DFT results

amorphous TiO2 with 4.1 OH per nm², reaction O-[C3H9Si]* + MoCl5 → O-MoCl4* + [C3H9Si]Cl at a full inhibitor layer of (dimethylamino)trimethylsilane (bound by SiMe3(NMe2) + H* → SiC3H9* + C2H7N; 3.4 per nm²), less one molecule per cell,, 1.46 nm² cell
functional: rev-vdW-DF2//r2SCAN+rVV10
remark: not checked against measurements; one patch of a glass that a learned potential made; the separated products may be too high
ΔE_rxn (separated reactants → separated products): -1.04 eV

dissociation of adsorbed CH3CHCH2 into adsorbed CH3CHCH and an adsorbed H atom on Si-terminated MnP-type RhSi(011) (axes b < a < c)
functional: RPBE//rev-vdW-DF2
remark: not checked against measurements
reaction energy relative to isolated adsorbed species, without coadsorbate interactions: 0.01 eV

bare Ru(0001) facet, reaction NMe2* + H* → HNMe2 (ligand's removal by adsorbed hydrogen; following HNMe2 → NMe2* + H*), surface cell area 1.01 nm²
functional: r2SCAN+rVV10
remark: not checked against measurements
ΔE to the non-interacting products (reaction energy): 1.89 eV
ΔE(ads. products), pre-desorption reaction energy: 0.29 eV
desorption energy E_des (gaseous product): 1.59 eV

CH2CN_ads → CHCN_ads + H_ads on aluminum-terminated RuAl(100)
functional: optB88-vdW//rev-vdW-DF2
remark: not checked against measurements
reaction energy relative to isolated adsorbed species, without coadsorbate interactions: 0.34 eV

decomposition of adsorbed CH3NCH to adsorbed CH2NCH and adsorbed H on the nitrogen-terminated (10-11) face of ε-TaN
functional: rev-vdW-DF2
remark: not checked against measurements
reaction energy relative to isolated adsorbed species, without coadsorbate interactions: -0.49 eV

disordered RuO2 layer on Ru(0001), with 3.8 OH per nm² (a model of ruthenium's native oxide), reaction AcOH → OAc* + H* (by O-H scission; AcOH = acetic acid), 1.57 nm² surface unit cell
functional: RPBE//r2SCAN+rVV10
remark: not checked against measurements; its electronic state is in doubt; one patch of a glass that a learned potential made
ΔE, separated reactants → adsorbed products: -0.06 eV

Langmuir–Hinshelwood step Al(CH3)2* + WOCl4* → Al(CH3)2Cl* + WOCl3* on W(110)
functional: RPBE//rev-vdW-DF2
remark: this method puts whole depositions too far uphill
reaction energy relative to isolated adsorbed species, without coadsorbate interactions: -1.10 eV

transfer of one hydrogen atom from adsorbed Mo(NH2)Cl5 to the Mo/N-terminated β-Mo2N(001) surface to leave adsorbed Mo(NH)Cl5
functional: RPBE//rev-vdW-DF2
remark: this method puts whole depositions too far uphill
reaction energy relative to isolated adsorbed species, without coadsorbate interactions: 0.32 eV

methylated amorphous SiO2 (a model of SiOCH), with 2.8 Si-CH3 and 1.4 OH per nm², carrying the product of O-H* + Ru(C6H6)(chd) → O-Ru(C6H6)(chd·H)*, reaction Ru(C6H6)(chd·H)* + H2 → RuH(C6H6)(chd·H)* + H* (with that H on an atom that held the fragment), 1.45 nm² surface unit cell
functional: r2SCAN+rVV10
remark: not checked against measurements; a product has no bond to the surface, and might desorb; one patch of a glass that a learned potential made; other bonds change too; the slab may have a lower form
ΔE, separated reactants → adsorbed products: -0.41 eV

amorphous HfO2 with 6.7 OH per nm², reaction O-[C6H11]* + HfCl4 → O-HfCl3* + [C6H11]Cl at a full inhibitor layer of 3-hexyne (bound by hexyne + H* → C6H11*; 2.5 per nm²), 1.19 nm² cell
functional: ωB97M-V//r2SCAN+rVV10
remark: not checked against measurements; one patch of a glass that a learned potential made
ΔE, separated reactants → adsorbed products: -1.28 eV

surface decomposition of Mo(CH2CCH2)* to Mo* + CH2CCH2* over Mo(111)
functional: rev-vdW-DF2
remark: this method puts whole depositions too far uphill
reaction energy relative to isolated adsorbed species, without coadsorbate interactions: 0.24 eV

amorphous SiBCN containing 8 atomic percent hydrogen (modeled as Si28B24N54C8H10), reaction Si-N + H2O → Si-OH + H-N of one molecule with one Si-N bond, at one 1.81 Å bond picked for a low product, with the attacked Si bonded to 4 N, and the leaving N to 2 B and 1 Si at angles of 98° and 110° to the bond
functional: PBE0-D3(BJ) on r2SCAN+rVV10 geometries
remark: the same calculation in r2SCAN+rVV10 missed its lab check on reaction energies; the glass is a bond-switching model; this glass's gap and easiest reactions may be those of defects; the molecule splits at another bond first
reaction energy ΔE referenced to the isolated molecule and the bare glass, negative if favorable: -3.14 eV

the reaction PF3* → PF2* + F* on Ni/Si-terminated NiSi(111)
functional: optB88-vdW//rev-vdW-DF2
remark: not checked against measurements
reaction energy relative to isolated adsorbed species, without coadsorbate interactions: -1.13 eV

*H2O + *Cl → *HCl + *OH on Ir(111)
functional: r2SCAN+rVV10//rev-vdW-DF2
remark: not checked against measurements
reaction energy relative to isolated adsorbed species, without coadsorbate interactions: 1.53 eV

amorphous hydrogenated silicon-rich nitride (SiN:H) with 13 atomic percent hydrogen (simulation cell Si52N56H16), reaction Si-H + HF → Si-F + H2 of one molecule with one Si-H bond, one site selected as typical, initial bond length 1.48 Å, attacked Si linked to 1 H and 3 N, leaving-group H to 1 Si
functional: r2SCAN on r2SCAN+rVV10 geometries
remark: the same calculation in r2SCAN+rVV10 missed its lab check on reaction energies; the glass is a bond-switching model
ΔE_r (free gas + empty glass → reacted glass + free gaseous byproduct, < 0 if favorable): -1.47 eV

splitting of CH3NH2* into CH3* and NH2* on the NbSi2(10-12) surface with silicon as the outermost layer
functional: RPBE//rev-vdW-DF2
remark: not checked against measurements; the surface itself rearranges
reaction energy relative to isolated adsorbed species, without coadsorbate interactions: -1.19 eV